Computed values

We ran DFT (r2SCAN) on a Zn atom (bonded to 4 O; 3.99 Å from the defect) at an O vacancy (charge +2; the missing O was bonded to 2 Ga and 1 Zn; nearest metals Zn at 1.6 Å, Ga at 2.3 Å, Ga at 2.3 Å, Ga at 2.6 Å and Ga at 3.2 Å) in amorphous InGaZnO4 (a-InGaZnO4) (remark: such values missed their lab check; a learned potential made the glass) and found that its ⁶⁷Zn NMR quadrupolar coupling parameter C_Q is 23.1 MHz and its quadrupolar asymmetry parameter ηQ is 0.38.